Simulation summary

Formula & Space group & Case & Theory & Result \\
\hline
Li2GeS3 & Cmc21 & (010) surface & r2SCAN & surface energy σ 0.36 J/m2 \\
InAlO$_{3}$ & No. 194 & - & an optimally tuned hybrid with spin-orbit coupling & theoretical band gap 5.33 eV \\
(130)-oriented CsNdZnTe$_{3}$ surface & No. 63 & - & r²SCAN+rVV10 & surface energy σ 0.35 J/m2 \\
Ca4IrO6 & R-3c & (11-20) surface & r2SCAN & surface energy σ 0.97 J/m2 \\